Computed values

## Ba3Sc2Cr2As2O5 in I4/mmm, (103) surface, ending in half a plane of Ba over As
r2SCAN results
tensile surface stress averaged over directions: 0.8 N/m

## NiAs-type CoSe in P63/mmc, No. 194, (10-11) slab, a half-occupied layer of Co termination above Se
r2SCAN results
tensile surface stress averaged over directions: 1.4 N/m

## hexagonal TiTe in P63/mmc, No. 194, (10-12) slab, Te termination above 2 Ti
r2SCAN results
tensile surface stress averaged over directions: 1.6 N/m

## BaAu2GeSe4 in I222, (010) surface, ending in 2 Se over BaAu2Ge
r2SCAN+rVV10 results
tensile surface stress averaged over directions: 0.7 N/m

## BaPr2NiO5 in Immm, (100) surface, ending in BaPr2NiO5 over BaPr2NiO5
r2SCAN+U results
remark: 4f levels left out
tensile surface stress averaged over directions: 1.4 N/m

## LaAgW2O8 in C2/m, (11-1) surface, ending in O over O
r2SCAN results
tensile surface stress averaged over directions: 1.0 N/m

## tetragonal YCr2Si2 in I4/mmm, No. 139, (001) slab, a half-occupied layer of Y termination above Si
r2SCAN results
tensile surface stress averaged over directions: 0.8 N/m

## hexagonal Ti2Sn in P63/mmc, No. 194, (11-20) slab, Ti2Sn termination above Ti2Sn
r2SCAN results
tensile surface stress averaged over directions: 2.2 N/m